gaseous TaCl4(NHMe) was studied in PBE0-D3(BJ), where its shortest Ta-Cl distance (centre to ligand) equals 2.292 Å, its longest Ta-Cl distance (centre to ligand) equals 2.331 Å, its Ta-N distance (centre to ligand) equals 1.933 Å, its intrinsic atomic orbital charge on the central Ta equals 1.39 e and its Bader charge on the central Ta equals 2.64 e. Within ωB97X-D3(BJ), gaseous TaCl3(OEt)⁻ (singlet, anion of: trichloro(ethoxo)tantalum) is found to have a shortest Ta-Cl distance (center to ligand) of 2.366 Å, a longest Ta-Cl distance (center to ligand) of 2.397 Å, a Ta-O distance of 1.885 Å, a smallest Cl-Ta-Cl angle of 88 degrees, a largest Cl-Ta-Cl angle of 178 degrees and a smallest Cl-Ta-O angle of 87 degrees. Within ωB97X-D3(BJ), gaseous TaCl5(NCMe)⁻ (doublet, anion of: (acetonitrile)pentachlorotantalum) is found to have a shortest Ta-Cl distance (center to ligand) of 2.357 Å, a longest Ta-Cl distance (center to ligand) of 2.423 Å, a Ta-N distance of 2.236 Å, a smallest Cl-Ta-Cl angle of 90 degrees, a largest Cl-Ta-Cl angle of 176 degrees and a smallest Cl-Ta-N angle of 81 degrees. Within ωB97X-D3(BJ), gaseous TaCl3Br2⁺ (doublet, rearranged, cation of: dibromotrichlorotantalum) is found to have a shortest Ta-Cl distance of 2.205 Å and a shortest Ta-Br distance of 2.521 Å. gaseous TaCl5(C2H4)⁻ (doublet, anion of: pentachloro(ethylene)tantalum) was studied in ωB97X-D3(BJ), where its shortest Ta-Cl distance (center to ligand) equals 2.355 Å, its longest Ta-Cl distance (center to ligand) equals 2.418 Å, its Ta-C distance (center to ligand) equals 2.508 Å, its smallest C2H4-Ta-Cl angle equals 82 degrees, its largest C2H4-Ta-Cl angle equals 180 degrees and its smallest Cl-Ta-Cl angle equals 87 degrees. Within ωB97X-D3(BJ), gaseous TaCl5(SMe2)⁺ (doublet, in loosely held pieces, cation of: pentachloro(dimethyl sulfide)tantalum) (remark: DFT may falsely share the charge between the ion's pieces) is found to have a shortest Ta-Cl distance of 2.239 Å and a Ta-S distance of 4.018 Å. gaseous TaCl5(NMe3)⁻ (doublet, anion of: pentachloro(trimethylamine)tantalum) was studied in ωB97X-D3(BJ), where its shortest Ta-Cl distance (center to ligand) equals 2.358 Å, its longest Ta-Cl distance (center to ligand) equals 2.425 Å, its Ta-N distance equals 2.468 Å, its smallest Cl-Ta-Cl angle equals 88 degrees, its largest Cl-Ta-Cl angle equals 175 degrees and its smallest Cl-Ta-N angle equals 82 degrees. gaseous TaCl4(OSiH3) was studied in PBE0-D3(BJ), where its shortest Ta-Cl distance (centre to ligand) equals 2.283 Å, its longest Ta-Cl distance (centre to ligand) equals 2.334 Å, its Ta-O distance (centre to ligand) equals 1.831 Å, its intrinsic atomic orbital charge on the central Ta equals 1.46 e and its Bader charge on the central Ta equals 2.73 e. Within ωB97X-D3(BJ), gaseous TaCl5(NHMe2)⁻ (doublet, anion of: pentachloro(dimethylamine)tantalum) is found to have a shortest Ta-Cl distance (center to ligand) of 2.359 Å, a longest Ta-Cl distance (center to ligand) of 2.432 Å, a Ta-N distance of 2.357 Å, a smallest Cl-Ta-Cl angle of 89 degrees, a largest Cl-Ta-Cl angle of 175 degrees and a smallest Cl-Ta-N angle of 78 degrees. gaseous TaCl4(OAc) (name: (acetato)tetrachlorotantalum) was studied in ωB97X-D3(BJ), where its shortest Ta-Cl distance (center to ligand) equals 2.270 Å, its longest Ta-Cl distance (center to ligand) equals 2.320 Å, its Ta-O distance (center to ligand) equals 2.146 Å, its smallest Cl-Ta-Cl angle equals 93 degrees, its largest Cl-Ta-Cl angle equals 170 degrees and its smallest Cl-Ta-O angle equals 85 degrees. gaseous TaCl5(SMe2) (name: pentachloro(dimethyl sulfide)tantalum) was studied in ωB97X-D3(BJ), where its shortest Ta-Cl distance (center to ligand) equals 2.268 Å, its longest Ta-Cl distance (center to ligand) equals 2.339 Å, its Ta-S distance equals 2.695 Å, its smallest Cl-Ta-Cl angle equals 89 degrees, its largest Cl-Ta-Cl angle equals 166 degrees and its smallest Cl-Ta-S angle equals 83 degrees. gaseous TaCl3(NEtMe)⁺ (singlet, cation of: trichloro(ethylmethylamido)tantalum) was studied in ωB97X-D3(BJ), where its shortest Ta-Cl distance (center to ligand) equals 2.219 Å, its longest Ta-Cl distance (center to ligand) equals 2.241 Å, its Ta-N distance equals 1.872 Å, its Cl-Ta-Cl angle equals 111 degrees, its smallest Cl-Ta-N angle equals 107 degrees and its largest Cl-Ta-N angle equals 108 degrees.